Computed values

formula & space group & system & functional & remark & result \\
\hline
TaCu2Al & P63/mmc & - & r2SCAN & - & density of states within about 0.2 eV of the Fermi level 0.252 states/eV per atom \\
SnNi₄S₄ & No. 121 & - & HSE06 & - & density of states within about 0.2 eV of the Fermi level 0.323 states/eV per atom \\
rock-salt HfN & - & uniaxially strained by -1.2% along [111] & revTPSS & - & density of states within about 0.2 eV of the Fermi level 0.299 states/eV per atom; mean Fermi velocity 10.86 10⁵ m/s; energy relative to the unstrained cell 1.732 meV/atom; uniaxial stress, positive in tension -3.958 GPa \\
Ta₃Mo₅ & No. 44 & - & optB88-vdW & - & density of states within about 0.2 eV of the Fermi level 0.499 states/eV per atom \\
Mg₂Y₃Sn & No. 164 & cell parameters taken from Mg₂Y₃Al & r2SCAN & - & density of states within about 0.2 eV of the Fermi level 0.584 states/eV per atom; shear modulus (Hill average) 32.82 GPa; Young's modulus (Hill average) 83.05 GPa; elastic constant C11 121.8 GPa; elastic constant C12 36.61 GPa; elastic constant C13 20.20 GPa \\
Mn2B & I4/mcm & - & mTASK & - & density of states within about 0.2 eV of the Fermi level 0.734 states/eV per atom \\
SnPtTe₄ & No. 12 & - & LDA+SOC & - & density of states within about 0.2 eV of the Fermi level 0.259 states/eV per atom \\
NbSn₂S₆ & No. 162 & - & MS2 & doubtful: a missing or small moment may come from starting with too little spin, or none & density of states within about 0.2 eV of the Fermi level 0.253 states/eV per atom \\